| Crystal | Symmetry | Functional | Formation energy [eV/atom] |
|---|---|---|---|
| Hf-Mn compound Hf4Mn | I4/m, no. 87 | OFR2 | -0.06 |
| Sr-Au-Zn compound Sr2AuZn3 | Imm2, no. 44 | MACE-MPA-0 (machine-learned potential) | -0.41 |